Calculated properties

At the rev-vdW-DF2//r2SCAN+rVV10 level, the reaction O-B(OMe)2* + H2O → O-B(OH)(OMe)* + MeOH (co-reactant's ligand exchange; following O-H* + B(OMe)3 → O-B(OMe)2* + MeOH; the grafted B is bonded to one O of the surface) on (101)-oriented alpha-cristobalite SiO$_2$ with a silanol number of 4.9 OH/nm2 (all single silanols) (1.63 nm² cell) (remark: r2SCAN+rVV10 missed its lab check on barriers; a higher saddle may lie on the way) shows an activation barrier (from the adsorbed state) of 0.77 eV, a transition-state energy (relative to the separated reactants) of 0.06 eV, a reverse barrier (from the adsorbed products) of 0.47 eV and an overall barrier (largest rise from any state to a later one, desorption included) of 1.06 eV.